ligand exchange between [WO2(C2O4)(OH)(H2O)]⁻ and C2H2O4 yielding [WO2(C2HO4)(C2O4)(H2O)]⁻ and H2O in aqueous solution (ligand, in any protonation state: oxalate) was studied in DLPNO-CCSD(T)/CBS//B3LYP-D4 plus ωB97M-V/SMD solvation with no outer waters (remark: not checked against measurements, and ωB97M-V/SMD's mean absolute error on binding constants is 9.3 log units), where its log10 of the equilibrium constant at 25 °C equals -1.5.
the aqueous equilibrium [Zr(OH)4(H2O)2] + C4H4O4 ⇌ [Zr(C4H2O4)(OH)2(H2O)2] + 2 H2O (ligand, in any protonation state: maleate) was studied in ωB97M-V/SMD//B3LYP-D4 with no outer waters (remark: not checked against measurements, and ωB97M-V/SMD's mean absolute error on binding constants is 9.3 log units), where its log10 of the equilibrium constant at 25 °C equals 8.8 and its standard Gibbs energy of reaction at 25 °C equals -50.4 kJ/mol.
the aqueous equilibrium [Zr(C5H7O2)(OH)3(H2O)] + C5H8O2 ⇌ [Zr(C5H7O2)2(OH)2] + 2 H2O (ligand, in any protonation state: acetylacetonate) was studied in r2SCAN-D4/SMD//B3LYP-D4 with 12 explicit outer waters (remark: not checked against measurements, and ωB97M-V/SMD's mean absolute error on binding constants is 2.5 log units), where its log10 of the equilibrium constant at 25 °C equals 5.6.
the uptake of one C4H6O6 molecule by [Ru(OH)4(H2O)2](aq) to produce [Ru(C4H3O6)(OH)(H2O)2](aq) with loss of 3 H2O (ligand, in any protonation state: L-tartrate) was studied in ωB97M-V/SMD//B3LYP-D4 with 12 explicit outer waters (remark: not checked against measurements, and ωB97M-V/SMD's mean absolute error on binding constants is 2.5 log units), where its log10 of the equilibrium constant at 25 °C equals 6.7 and its standard Gibbs energy of reaction at 25 °C equals -38.0 kJ/mol.
the reaction [NbO(C2O4)(OH)(H2O)2] + C2H2O4 ⇌ [NbO(C2HO4)(C2O4)(H2O)2] + H2O in aqueous solution (ligand, in any protonation state: oxalate) was studied in PBE0-D3(BJ)/SMD//B3LYP-D4 with 12 explicit outer waters (remark: not checked against measurements, and ωB97M-V/SMD's mean absolute error on binding constants is 2.5 log units), where its log10 of the equilibrium constant at 25 °C equals -0.6.
Within PBE0-D3(BJ)/SMD//B3LYP-D4 with 12 explicit outer waters, the aqueous equilibrium [TiO(C2H3O2)(OH)3(H2O)]²⁻ + C2H4O2 ⇌ [TiO(C2H3O2)2(OH)2]²⁻ + 2 H2O (ligand, in any protonation state: acetate) (remark: not checked against measurements, and ωB97M-V/SMD's mean absolute error on binding constants is 2.5 log units) is found to have a log10 of the equilibrium constant at 25 °C of 3.7.
Within ωB97M-V/SMD//B3LYP-D4 with no outer waters, the uptake of one C6H9NO6 molecule by [Hf(OH)4(H2O)2](aq) to produce [Hf(C6H6NO6)(OH)(H2O)3](aq) with loss of 2 H2O (ligand, in any protonation state: nitrilotriacetate) (remark: not checked against measurements, and ωB97M-V/SMD's mean absolute error on binding constants is 9.3 log units) is found to have a log10 of the equilibrium constant at 25 °C of 22.2 and a standard Gibbs energy of reaction at 25 °C of -126.7 kJ/mol.
the aqueous equilibrium [Sb(OH)6]⁻ + C4H6O6 ⇌ [Sb(C4H4O6)(OH)4]⁻ + 2 H2O (ligand, in any protonation state: L-tartrate) was studied in r2SCAN-D4/SMD//B3LYP-D4 with 12 explicit outer waters (remark: not checked against measurements, and ωB97M-V/SMD's mean absolute error on binding constants is 2.5 log units), where its log10 of the equilibrium constant at 25 °C equals 7.5.
the conversion of [Ge(OH)6]²⁻ and C6H6O to [Ge(C6H5O)(OH)5]²⁻ and H2O in the aqueous phase (ligand, in any protonation state: phenolate) was studied in PBE0-D3(BJ)/SMD//B3LYP-D4 with no outer waters (remark: not checked against measurements, and ωB97M-V/SMD's mean absolute error on binding constants is 9.3 log units), where its log10 of the equilibrium constant at 25 °C equals 0.5.
Within ωB97M-V/C-PCM//B3LYP-D4 with no outer waters, the reaction [Zr(OH)4(H2O)2] + C8H6O4 ⇌ [Zr(C8H4O4)(OH)2(H2O)3] + H2O in aqueous solution (ligand, in any protonation state: phthalate) (remark: not checked against measurements, and ωB97M-V/SMD's mean absolute error on binding constants is 9.3 log units) is found to have a log10 of the equilibrium constant at 25 °C of 7.4.